| formula | space group | system | functional | remark | result |
|---|---|---|---|---|---|
| Y$_{3}$Ru$_{2}$In | P4/mmm, no. 123 | - | HSE | - | density of states within about 0.2 eV of the Fermi level 0.416 states/eV per atom; shear modulus (Hill average) 49.15 GPa; Young's modulus (Hill average) 125.1 GPa; elastic constant C11 182.4 GPa; elastic constant C12 44.38 GPa; elastic constant C13 62.06 GPa |
| SrAlF6 | Fm-3m | +1.2% biaxial strain in the (001) plane | GGA-PBEsol | - | density of states within about 0.2 eV of the Fermi level 1.667 states/eV per atom; energy relative to the unstrained cell 2.196 meV/atom; mean in-plane stress, positive in tension 1.456 GPa |
| Sc4PAsBiSb | P2/m | - | r2SCAN+SOC | - | density of states within about 0.2 eV of the Fermi level 0.206 states/eV per atom |
| CaIrAl$_{3}$ | I4mm, no. 107 | - | SG4 | - | density of states within about 0.2 eV of the Fermi level 0.539 states/eV per atom |
| CuRhSe$_{2}$ | R$\bar{3}$m, no. 166 | - | GGA-PBEsol | - | density of states within about 0.2 eV of the Fermi level 0.521 states/eV per atom; mean Fermi velocity 4.137 10⁵ m/s |
| CrC$_{2}$ | P6/mmm, no. 191 | on the lattice of CrB2 | HSE | - | density of states within about 0.2 eV of the Fermi level 0.323 states/eV per atom; spin polarisation near the Fermi level -0.05 %; largest spin moment on one atom 3.086 μB |
| CaGa6 | P4/mmm | - | r²SCAN | - | density of states within about 0.2 eV of the Fermi level 0.284 states/eV per atom |
| IrCu$_{3}$ | P$\bar{6}$m2, no. 187 | - | mBEEF | - | density of states within about 0.2 eV of the Fermi level 0.607 states/eV per atom |
| Sc$_{3}$GaO | P6$_{3}$/mmc, no. 194 | - | r²SCAN | doubtful: the average over energy may be far from the value at the Fermi level itself, and can even change the other way | density of states within about 0.2 eV of the Fermi level 1.003 states/eV per atom |
| PdNi2Al | P4/mmm | - | r²SCAN | - | density of states within about 0.2 eV of the Fermi level 0.607 states/eV per atom; mean Fermi velocity 3.235 10⁵ m/s; spin polarisation near the Fermi level -65.18 %; largest spin moment on one atom 0.448 μB |
| Sc$_{2}$Te | P6$_{3}$mc, no. 186 | - | r²SCAN | - | density of states within about 0.2 eV of the Fermi level 1.321 states/eV per atom |
| 1T-titanium(IV) sulfide | - | +1.12% shear strain between [11-20] and [1-100] | rVV10 | - | density of states within about 0.2 eV of the Fermi level 0.146 states/eV per atom; energy relative to the unstrained cell 0.401 meV/atom; shear stress 0.593 GPa |
| Ta$_{2}$Mo$_{3}$ | I4/mmm, no. 139 | - | r2SCAN+D3(BJ)+SOC | - | density of states within about 0.2 eV of the Fermi level 0.516 states/eV per atom |
| Ru$_{2}$ZnAl$_{3}$ | Cmmm, no. 65 | on the lattice of Ru2AuAl3 | LDA | - | density of states within about 0.2 eV of the Fermi level 0.371 states/eV per atom |
| fcc calcium | - | - | OFR2 | - | density of states within about 0.2 eV of the Fermi level 1.208 states/eV per atom; mean Fermi velocity 4.182 10⁵ m/s; Drude plasma energy (mean over directions) 4.519 eV; resistivity times mean free path, ρλ (mean over directions) 12.49 10⁻¹⁶ Ω m² |
| LaAu$_{2}$Si$_{2}$ | I4/mmm, no. 139 | - | GGA-PBEsol | - | density of states within about 0.2 eV of the Fermi level 0.265 states/eV per atom |